Computed values

formula	symmetry	case	functional	DOS within ~0.2 eV of E$_F$ [states/eV per atom]	strain energy per atom [meV atom⁻¹]	applied uniaxial stress (σ > 0 for tension) [GPa]
AgLaTe	P4/nmm	+1.5% uniaxial strain along [100]	vdW-DF2	0.225	0.908	0.624